Calculated properties

Calculations on a nanosheet of Sc2InAl3S3Te6 with GGA-PBEsol (remark: doubtful: it includes the strain energy of another functional's geometry) yield an energy of mixing from InAlSTe2 and ScAlSTe2 as such sheets of 3.165 meV/atom.